{"compound": "CaInAlGe2", "space_group": "P3m1", "method": "PET-OMAD-S (machine-learned potential)", "remark": "without LO-TO splitting", "highest phonon wavenumber at q = 0 (without LO–TO splitting) [cm⁻¹]": 265}
{"compound": "Ba2PdLi", "space_group": "R3m", "system": "on the lattice of Ba2NiLi", "method": "DFT-PBEsol", "remark": "without LO-TO splitting", "highest phonon wavenumber at q = 0 (without LO–TO splitting) [cm⁻¹]": 366}
{"compound": "Cu3Sn", "space_group": "P6_3/mmc", "system": "+3% biaxial strain in the (11-20) plane, other dimensions held", "method": "DFT-HSE06", "remark": "without LO-TO splitting", "highest phonon wavenumber at q = 0 (without LO–TO splitting) [cm⁻¹]": 176}
{"compound": "Cs2Cd2F4BrCl", "space_group": "I4mm", "method": "SevenNet-0 (machine-learned potential)", "remark": "without LO-TO splitting", "highest phonon wavenumber at q = 0 (without LO–TO splitting) [cm⁻¹]": 364}
{"compound": "Y2SbTe", "space_group": "P4/mmm", "system": "on the lattice of In2SbTe", "method": "DFT-r2SCAN", "remark": "without LO-TO splitting", "highest phonon wavenumber at q = 0 (without LO–TO splitting) [cm⁻¹]": 188}
{"compound": "rock-salt lead selenide", "system": "+2.4% biaxial strain in the (110) plane", "lab value": "unstrained PbSe (Fm-3m): zone-centre TO phonon = 5.4 meV (far-infrared reflection)", "method": "DFT-r2SCAN", "remark": "without LO-TO splitting", "highest phonon wavenumber at q = 0 (without LO–TO splitting) [cm⁻¹]": 34}
{"compound": "MgZn5S3Se3", "space_group": "P3m1", "method": "DFT-r2SCAN", "remark": "without LO-TO splitting", "highest phonon wavenumber at q = 0 (without LO–TO splitting) [cm⁻¹]": 365}
{"compound": "SnSi5C6", "space_group": "C222", "method": "PET-OMAD-S (machine-learned potential)", "remark": "without LO-TO splitting", "highest phonon wavenumber at q = 0 (without LO–TO splitting) [cm⁻¹]": 828}